Simulation summary

DFT-HSE06 predicts that CdInAsS in #160 has a theoretical E$_g$ (direct) of 0.848 eV.

DFT-HSE06 predicts that CuAg$_4$In$_3$ in #187 has an enthalpy of formation of 0.09 eV/atom.

r²SCAN+D3(BJ)-ATM+SOC predicts that Al$_2$TeS$_4$ in #12 has an enthalpy of formation of -0.90 eV/atom.

DFT-r2SCAN gives Sr$_4$GeSeI$_2$ in #10 (on the lattice of Sr4GeTeI2) an avg. NN distance r$_{NN}$ of 3.233 Å and a ⟨d$_{NN}$⟩ (Se site, 6-fold coordination) of 3.235 Å.

PET-MAD-S 1.6 (machine-learned potential) predicts that InAl$_2$P$_2$As in #156 (+1.5% biaxial strain in the (10-10) plane) has a mean κ$_{lat}$ (T = 300 K) of 23.68 W m⁻¹ K⁻¹, a phonon thermal conductivity κ$_{ph}$ in the plane normal to c at 300 K of 29.14 W m⁻¹ K⁻¹, a c-axis lattice thermal conductivity at 300 K of 12.74 W m⁻¹ K⁻¹ and an average lattice thermal conductivity of the isotopically pure crystal at 300 K of 23.70 W m⁻¹ K⁻¹.

DFT-PBEsol predicts that Ca3NiAl3Si2 in P-62m has a theoretical bandgap of 0.00 eV.

DFT-PBEsol gives W$_3$Si$_4$ in #139 (remark: without LO-TO splitting) a highest phonon wavenumber at q = 0 (without LO–TO splitting) of 439 cm⁻¹.

SCAN+rVV10 gives Zr3Ga in Pmmn a near-Fermi-level density of states (DOS, window half-width ≈ 0.2 eV) of 0.880 states/eV per atom.